Calculated properties

Compound	Method	Remark	Electron barrier [eV]	Hole barrier [eV]
film of tetragonal FeNi(101) on cubic Mg₂Sn(111)	r2SCAN+rVV10 with HSE06 band edges	this method failed a lab check: a barrier's change between two metals on one substrate	-0.00200	0.0431